DFT results

With DFT-PBE, we obtain for kagome LuMn₆Sn₆ (spins alternating (0001) planes) an atomic volume of 17.9 A^3/atom.

With rVV10, we obtain for ordered Sn₀.₁₂₅Ge₀.₈₇₅O (Cm) an atomic volume of 17.1 A^3/atom.

Calculations on NiPtAg₂Cu₄ (P4/mmm) (-2.4% biaxial strain in the (001) plane) with DFT-PBEsol yield an atomic volume of 12.9 A^3/atom.

Calculations on Ti2NP (R-3m) with RPBE yield an atomic volume of 12.6 A^3/atom.